{"formula": "InGaZnO4 quenched into the amorphous state at 270 K ps⁻¹", "case": "Ga atom (neighbours O at 1.82, 1.84, 1.86, 2.02 and 2.24 Å; nearest metal Zn at 2.99 Å; 2.67 Å from the defect) at interstitial H (charge +1; as a hydroxyl; nearest metals Zn at 2.6 Å, Ga at 2.7 Å, In at 2.7 Å, Zn at 2.7 Å and Zn at 2.8 Å)", "xc": "HSE06 on r2SCAN geometries", "remark": "such values missed their lab check; a learned potential made the glass", "quadrupole coupling C_Q of ⁷¹Ga [MHz]": -29.3, "field-gradient asymmetry η": 0.71}